Calculated properties

## La5GaSe4 in I4/m, Br substituting for Se, 1 in 12
PBEsol results
near-Fermi-level density of states (DOS, window half-width ≈ 0.4 eV): 0.541 states/eV per atom

## cubic Ba<sub>2</sub>CuPoO<sub>6</sub> in Fm-3m, Te<sub>Po</sub> center, 1 in 4
r2SCAN results
near-Fermi-level density of states (DOS, window half-width ≈ 0.4 eV): 0.270 states/eV per atom

## orthorhombic RuRh<sub>2</sub>NiAl<sub>4</sub> in Amm2
HSE06 results
near-Fermi-level density of states (DOS, window half-width ≈ 0.4 eV): 0.191 states/eV per atom

## Ni2CuBi4 in P21/m, Au substituting for Cu, 1 in 4
optPBE-vdW results
near-Fermi-level density of states (DOS, window half-width ≈ 0.4 eV): 0.403 states/eV per atom